Calculated properties

* Tl₂SeO₄ [P2₁2₁2₁]: r2SCAN meta-GGA stiffness matrix element C11 37.9 GPa, stiffness matrix element C12 16.7 GPa, stiffness matrix element C13 21.9 GPa, stiffness matrix element C22 38.3 GPa, stiffness matrix element C23 18.9 GPa, stiffness matrix element C33 36.4 GPa
* CoInZrSe3 [Cmcm]: r2SCAN meta-GGA E_above_hull 105 meV per atom, E_coh per atom 4.31 eV atom⁻¹, density 5.95 g/cm3
* NiTa2Te2O10 [P-1]: HSE06 hybrid DFT size of the largest magnetic moment inside any nickel atomic sphere 1.73 Bohr magnetons
* C₁₂H₁₅NOS [P1̄]: r2SCAN+rVV10 effective electron mass at 3° to the [11̄1] direction 1.4 m0, effective electron mass at 26° to the [111] direction 3.3 m0, effective electron mass at 12° to the [11̄1̄] direction 14 m0